rev-vdW-DF2 run on clean iridium (111) surface, ordered monolayer of the thiol C4H10S (R-SH → RS* + ½ H2, R = butyl), packing density 5.24 molecules/nm², 1 per supercell (remark: this kind of calculation missed its lab check; such tilts were far too large) finished: tilt of the tails from the surface normal = 2 degrees
binary-encounter-Bethe (BEB) theory on Hartree-Fock orbitals with an ωB97M-V threshold run on gaseous MoH, name: molybdenum monohydride (remark: not checked against measurements; Hartree-Fock's electronic state may differ from DFT's) finished: total electron-impact ionization cross section at 8 eV = 0.0915 Å², total electron-impact ionization cross section at 10 eV = 0.474 Å², total electron-impact ionization cross section at 12 eV = 1.37 Å², total electron-impact ionization cross section at 15 eV = 2.69 Å², total electron-impact ionization cross section at 20 eV = 4.26 Å², total electron-impact ionization cross section at 30 eV = 5.85 Å²